HSE06 hybrid DFT gives Zr3AlC (space group Cmcm) an electronic density of states near the Fermi level (within about 0.4 eV) of 0.499 states/eV per atom.
HSE06 hybrid DFT predicts that Mg incorporated on the Ag sublattice in Au5Ag (space group Cmmm) (substituted fraction x = 1/6) has an electronic density of states near the Fermi level (within about 0.4 eV) of 0.222 states/eV per atom.
DFT-LDA predicts that Pt incorporated on the Pd sublattice (site 3 of 4) in Ca2ZrPd9 (space group P4/mmm) (substituted fraction x = 1/18) has an electronic density of states near the Fermi level (within about 0.4 eV) of 0.698 states/eV per atom.
r2SCAN-L gives neutral Ag on the Li site in LiIr2AgO6 (space group R3) (40-atom supercell) an electronic density of states near the Fermi level (within about 0.4 eV) of 0.699 states/eV per atom.
r2SCAN meta-GGA predicts that ZrAuCuNi3 (space group R3m) (remark: doubtful: the average over energy may be far from the value at the Fermi level itself, and can even change the other way) has an electronic density of states near the Fermi level (within about 0.4 eV) of 0.531 states/eV per atom.
DFT (PBEsol) gives Pd substituting for Cu in CuO (space group P42/mmc) (25% Pd) an electronic density of states near the Fermi level (within about 0.4 eV) of 0.558 states/eV per atom.
r2SCAN meta-GGA predicts that Ge incorporated on the In sublattice (site 2 of 3) in Ag2In5 (space group I4/mmm) (substituted fraction x = 1/25) has an electronic density of states near the Fermi level (within about 0.4 eV) of 0.370 states/eV per atom.
HSE06 hybrid DFT predicts that Hf incorporated on the Ti sublattice in TiV3 (space group Fm-3m) (substituted fraction x = 1/8) has an electronic density of states near the Fermi level (within about 0.4 eV) of 1.284 states/eV per atom.
DFT (PBEsol) gives a neutral Co-on-P antisite in CoPTe (space group Pmn21) (24-atom cell) an electronic density of states near the Fermi level (within about 0.4 eV) of 0.430 states/eV per atom.
HSE06 hybrid DFT predicts that Mg3TiZn8 (space group P3m1) has an electronic density of states near the Fermi level (within about 0.4 eV) of 0.346 states/eV per atom.
OFR2 predicts that As incorporated on the S sublattice (site 1 of 5) in Hf3Ta2S5Se5 (space group P3m1) (substituted fraction x = 1/15) has an electronic density of states near the Fermi level (within about 0.4 eV) of 0.315 states/eV per atom.
DFT (PBEsol) predicts that Cu4BiP10 (space group R3m) has an electronic density of states near the Fermi level (within about 0.4 eV) of 0.154 states/eV per atom.